Simulation summary

Task: estimate the HSE06 result for a (10-10)-oriented film of Al2In3Ti3 (~13 Å thick, indexed on the ordered crystal's axes).
Answer: theoretical band gap E_g 0.00 eV

Q: What does HSE06 give for the (100) surface of KNaEuNbO5 [P4/nmm] (8.5 Å film)?
A: The theoretical band gap E_g is 3.49 eV.